Crystal, Space group, Method, Result, experimental value
Ni9Zn2Ga6Al, P6/mmm, DFT-r2SCAN, net spin moment 0.0 μB/atom, -
Bi2Ti2O7, P41212, DFT-HSE06, calculated direct band gap 3.83 eV; calculated energy gap including spin-orbit interaction 3.41 eV, "Bi2Ti2O7 (pyrochlore, Fd-3m): band gap = 2.8 eV (approximate)"